First-principles data

DFT-PBEsol run on B4 Ca1 Zr1 [P6/mmm] (remark: doubtful: two programs disagree under PBEsol) finished: c-axis electron-phonon resistivity at 300 K = 20.31 micro-ohm cm
DFT-PBEsol run on As2 Cu1 Ni1 Sr2 [P-6m2], in the Sr2NiCuP2 lattice (remark: doubtful) finished: c-axis electron-phonon resistivity at 300 K = 895.3 micro-ohm cm
DFT-PBEsol run on Hf1 Zr2 [P-6m2] (remark: doubtful: two programs disagree under PBEsol) finished: c-axis electron-phonon resistivity at 300 K = 45.69 micro-ohm cm, electron-phonon coupling parameter = 0.654
DFT-PBEsol run on Ba2CuZnGe2 [P-6m2], on the lattice of Ba2CuZnSn2 (remark: doubtful) finished: c-axis electron-phonon resistivity at 300 K = 2618 micro-ohm cm